Computed values

At the GW (G0W0 from r²SCAN) level, FeSi4P4 in P1 shows a quasiparticle renormalization factor Z at the VBM of 0.69 and a renormalisation factor Z at the conduction-band minimum of 0.75. According to DFT (r2SCAN), CoIr in Pmma, #51 has a N(E_F) including spin-orbit coupling of 0.95 per eV per atom and an E_coh (SOC) of 5.48 eV/atom. According to hybrid DFT (HSE06), CsYCu2P2 in P-3m1 has a computed E_gap of 0.00 eV. According to DFT (r2SCAN), Sc2Mg2Tc in I4/mmm, #139 has an unscreened Drude plasma frequency ħω_p of 4.19 eV, a smallest eigenvalue of the unscreened plasma frequency tensor of 3.90 eV, an energy of the lowest plasmon mode of 12.01 eV, a quasi-static Q_LSPR (−ε_1/ε_2) at 633 nm of 0.11, a solar-weighted absorptance of an optically thick sample of 40 % and a luminous transmittance T_lum for a 10 nm thin film of 25 %. At the DFT (r2SCAN) level, MgSc2Nb3N6 in C2/m, #12 shows a spectral reflectance R(λ) at 450 nm of 42 %, a spectral reflectance R(λ) at 550 nm of 51 %, a spectral reflectance R(λ) at 633 nm of 59 % and a spectral reflectance R(λ) at 650 nm of 59 %. According to DFT (r2SCAN), Zr3Ni8Zn in R3m has an atomic volume of 13.2 A^3/atom. According to DFT (r2SCAN), Co2RuZnC in P4/mmm, #123 has an elastic modulus c11 of 378 GPa, an elastic modulus c12 of 126 GPa, an elastic modulus c13 of 109 GPa, an elastic modulus c33 of 503 GPa, an elastic modulus c44 of 78.8 GPa and an elastic modulus c66 of 59.0 GPa. According to r²SCAN+rVV10, Cs2BaCdCl6 in Fm-3m, #225 has an energy separation between the two highest valence bands of 0.00 eV.